Crystal; Space group; Case; Functional; Remark; Result
A15 Mo3Ge; Pm-3n; -; EV93; -; density of states within about 0.4 eV of the Fermi energy 0.502 states/eV per atom
MoSi2-type Au2Al; -; -; AM05; -; density of states within about 0.4 eV of the Fermi energy 0.234 states/eV per atom
tetragonal BaLaLuO2; P4/mmm; (1+1) SL; HSE; -; density of states within about 0.4 eV of the Fermi energy 0.485 states/eV per atom
UCo4Sn; F-43m; -; HSE; -; density of states within about 0.4 eV of the Fermi energy 0.511 states/eV per atom
monoclinic Nb2IrPtSi2; P21/c; (2+2) SL; HSE12; -; density of states within about 0.4 eV of the Fermi energy 0.275 states/eV per atom
tetragonal NbMnNi2; I4/mmm; -; WC; -; "density of states within about 0.4 eV of the Fermi energy 0.820 states/eV per atom; near-E_F spin polarization -28.93 %; max. atomic spin moment m_s 2.347 μB"
Cu3Au-type PtCu3; -; -; DFT-LDA; -; density of states within about 0.4 eV of the Fermi energy 0.480 states/eV per atom
monoclinic ordered Mo0.5W0.5Pt2Pd2; P21/m; (2+2) SL; GGA-PBEsol; -; density of states within about 0.4 eV of the Fermi energy 0.778 states/eV per atom
tetragonal Li2Cd2Ag; P4/m; (1+1) SL; MS-PBEl; -; density of states within about 0.4 eV of the Fermi energy 0.305 states/eV per atom
LaCuInGa2; Imm2; -; r²SCAN; -; density of states within about 0.4 eV of the Fermi energy 0.292 states/eV per atom
HfTiAg2; P21/m; 4 + 4 superlattice; GGA-PBEsol; -; density of states within about 0.4 eV of the Fermi energy 0.579 states/eV per atom
inverse Heusler Fe2CoGe; -; -; WC; -; "density of states within about 0.4 eV of the Fermi energy 0.638 states/eV per atom; near-E_F spin polarization 1.47 %; max. atomic spin moment m_s 2.609 μB"
Zr2SiGe3; Amm2; -; HISS; -; density of states within about 0.4 eV of the Fermi energy 0.531 states/eV per atom
cubic SbRh3; Pm-3m; -; r²SCAN; doubtful: the average over energy may be far from the value at the Fermi level itself, and can even change the other way; density of states within about 0.4 eV of the Fermi energy 0.645 states/eV per atom
D023 titanium trialuminide; -; -; r²SCAN; -; density of states within about 0.4 eV of the Fermi energy 0.329 states/eV per atom
rhombohedral Nb2Ta2Co6AgIr; R3m; (1+1) SL; BEEF-vdW; -; density of states within about 0.4 eV of the Fermi energy 1.358 states/eV per atom
tetragonal La2Ir3NiAs2P2; P-4m2; (1+1) SL; MS-PBEl; -; density of states within about 0.4 eV of the Fermi energy 0.592 states/eV per atom
TiTaNbCo; F-43m; -; r2SCAN+rVV10; -; density of states within about 0.4 eV of the Fermi energy 0.958 states/eV per atom
D022 tantalum trialuminide; I4/mmm; -; DFT-LDA; -; density of states within about 0.4 eV of the Fermi energy 0.195 states/eV per atom
orthorhombic Ta2Mo2CoIrRh2; Pmmm; (2+2) SL; r2SCAN+rVV10; -; density of states within about 0.4 eV of the Fermi energy 0.782 states/eV per atom
tetragonal SrCuGaN; P4/nmm; -; GGA-PBEsol; -; density of states within about 0.4 eV of the Fermi energy 0.314 states/eV per atom
tetragonal VZnCd2; P4/mmm; -; vdW-DF-C09; -; density of states within about 0.4 eV of the Fermi energy 0.676 states/eV per atom
orthorhombic Hf2ZrTaW4Si4; Amm2; (1+1) SL; r2SCAN+SOC; -; density of states within about 0.4 eV of the Fermi energy 0.588 states/eV per atom
β-Cr2N; P-31m; -; DFT-LDA; -; density of states within about 0.4 eV of the Fermi energy 1.018 states/eV per atom